First-principles data

ZnTeF6 [R-3]
functional: r2SCAN
2p orbital population per F atom (occupied states): 5.7
occupied F 2p band centre relative to the VBM: -4.12 eV

CaLaPd4Si4 [P4/mmm]
functional: r2SCAN
3p orbital population per Si atom (occupied states): 3.0
occupied Si 3p band center relative to the Fermi level: -3.39 eV

Fr3La(AsO4)2 [P-3m1]
functional: r2SCAN
5d orbital population per La atom (occupied states): 1.2
occupied La 5d band centre relative to the VBM: -2.83 eV
4f orbital population per La atom (occupied states): 0.2
occupied La 4f band centre relative to the VBM: -1.72 eV
4s orbital population per As atom (occupied states): 0.5
occupied As 4s band centre relative to the VBM: -7.51 eV

Na2U3Po6 [C2/m]
functional: r2SCAN+rVV10
6d orbital population per U atom (occupied states): 2.2
occupied U 6d band center relative to the Fermi level: -3.01 eV
5f orbital population per U atom (occupied states): 3.0
occupied U 5f band center relative to the Fermi level: -0.67 eV
6p orbital population per Po atom (occupied states): 4.5
occupied Po 6p band center relative to the Fermi level: -2.36 eV

LaAu3Ga2 [C2/m]
functional: r2SCAN
4s orbital population per Ga atom (occupied states): 1.3
occupied Ga 4s band center relative to the Fermi level: -6.77 eV
4p orbital population per Ga atom (occupied states): 2.4
occupied Ga 4p band center relative to the Fermi level: -3.18 eV

Gd4Al4O11 [Pm]
functional: r2SCAN
5d orbital population per Gd atom (occupied states): 1.3
occupied Gd 5d band centre relative to the VBM: -5.66 eV
4f orbital population per Gd atom (occupied states): 7.1
occupied Gd 4f band centre relative to the VBM: -5.68 eV
3p orbital population per Al atom (occupied states): 0.8
occupied Al 3p band centre relative to the VBM: -6.45 eV

PrB2O4Cl [P-1]
functional: r2SCAN
5d orbital population per Pr atom (occupied states): 1.1
occupied Pr 5d band centre relative to the VBM: -2.67 eV
2p orbital population per B atom (occupied states): 1.1
occupied B 2p band centre relative to the VBM: -5.35 eV
2p orbital population per O atom (occupied states): 4.9
occupied O 2p band centre relative to the VBM: -3.34 eV

wolframite-type scandium orthotantalate [P2/c]
functional: r2SCAN
3d orbital population per Sc atom (occupied states): 1.1
occupied Sc 3d band centre relative to the VBM: -2.64 eV
5d orbital population per Ta atom (occupied states): 2.3
occupied Ta 5d band centre relative to the VBM: -3.47 eV
2p orbital population per O atom (occupied states): 4.9
occupied O 2p band centre relative to the VBM: -2.08 eV

CsMn2GeI8 [C2/m]
functional: r2SCAN+U+rVV10
4p orbital population per Ge atom (occupied states): 2.1
5p orbital population per I atom (occupied states): 5.4
occupied I 5p band center relative to the Fermi level: -1.74 eV

Y7CoS5 [Cmcm]
functional: r2SCAN
4d orbital population per Y atom (occupied states): 2.1
3d orbital population per Co atom (occupied states): 7.7
occupied Co 3d band center relative to the Fermi level: -2.06 eV
3p orbital population per S atom (occupied states): 4.6
occupied S 3p band center relative to the Fermi level: -5.40 eV

C3H6AgClN4 [Pnma]
functional: r2SCAN+rVV10
4d orbital population per Ag atom (occupied states): 9.8
occupied Ag 4d band centre relative to the VBM: -2.35 eV
2p orbital population per C atom (occupied states): 2.9
occupied C 2p band centre relative to the VBM: -5.69 eV
2p orbital population per N atom (occupied states): 2.6
occupied N 2p band centre relative to the VBM: -5.44 eV

K2In2SnO6 [C2/m]
functional: r2SCAN
5s orbital population per Sn atom (occupied states): 0.7
occupied Sn 5s band centre relative to the VBM: -5.53 eV
5p orbital population per Sn atom (occupied states): 0.9
occupied Sn 5p band centre relative to the VBM: -2.97 eV
2p orbital population per O atom (occupied states): 5.0
occupied O 2p band centre relative to the VBM: -1.58 eV

Mg2PdBi [Pmma]
functional: r2SCAN
4d orbital population per Pd atom (occupied states): 9.7
occupied Pd 4d band center relative to the Fermi level: -3.25 eV
6s orbital population per Bi atom (occupied states): 1.9
occupied Bi 6s band center relative to the Fermi level: -10.84 eV
6p orbital population per Bi atom (occupied states): 3.7
occupied Bi 6p band center relative to the Fermi level: -2.47 eV

Ca3AlSb3 [Cmce]
functional: r2SCAN+rVV10
3p orbital population per Al atom (occupied states): 2.2
5s orbital population per Sb atom (occupied states): 1.7
occupied Sb 5s band centre relative to the VBM: -8.73 eV
5p orbital population per Sb atom (occupied states): 4.5
occupied Sb 5p band centre relative to the VBM: -1.76 eV

HfZrCN [R3m]
functional: r2SCAN
2p orbital population per N atom (occupied states): 4.2
occupied N 2p band center relative to the Fermi level: -5.00 eV

BaIrSn2 [Cmcm]
functional: r2SCAN
5p orbital population per Sn atom (occupied states): 2.9
occupied Sn 5p band center relative to the Fermi level: -2.90 eV

Ni3Rh2Ga8 [Cmmm]
functional: r2SCAN
4p orbital population per Ga atom (occupied states): 2.1
occupied Ga 4p band center relative to the Fermi level: -4.13 eV

LaNb3O9 [C2]
functional: r2SCAN
2p orbital population per O atom (occupied states): 4.8
occupied O 2p band centre relative to the VBM: -2.34 eV

Sr2CoPdIn4 [Amm2]
functional: r2SCAN
5p orbital population per In atom (occupied states): 2.4
occupied In 5p band center relative to the Fermi level: -2.41 eV

C20H20Br4I2N4 [P-1]
functional: r2SCAN+rVV10
5p orbital population per I atom (occupied states): 4.8
occupied I 5p band centre relative to the VBM: -2.15 eV
4p orbital population per Br atom (occupied states): 5.0
occupied Br 4p band centre relative to the VBM: -3.21 eV

Rb2IrCl2F4 [C2/m]
functional: r2SCAN
2p orbital population per F atom (occupied states): 5.6
occupied F 2p band centre relative to the VBM: -4.33 eV

Ca2NiRh3Sb4 [P-4m2]
functional: r2SCAN
3d orbital population per Ni atom (occupied states): 9.0
occupied Ni 3d band center relative to the Fermi level: -1.70 eV
4d orbital population per Rh atom (occupied states): 8.6
occupied Rh 4d band center relative to the Fermi level: -2.70 eV
5s orbital population per Sb atom (occupied states): 1.6
occupied Sb 5s band center relative to the Fermi level: -10.18 eV

K3Cu3Ta2Se8 [C2/c]
functional: r2SCAN+rVV10
3p orbital population per K atom (occupied states): 6.0
occupied K 3p band centre relative to the VBM: -13.83 eV
3d orbital population per Cu atom (occupied states): 9.7
occupied Cu 3d band centre relative to the VBM: -2.01 eV
5d orbital population per Ta atom (occupied states): 3.9
4p orbital population per Se atom (occupied states): 4.7

C2H6BF4N5 [P-1]
functional: r2SCAN+rVV10
2p orbital population per N atom (occupied states): 3.6
occupied N 2p band centre relative to the VBM: -5.83 eV
2p orbital population per F atom (occupied states): 5.6
occupied F 2p band centre relative to the VBM: -5.51 eV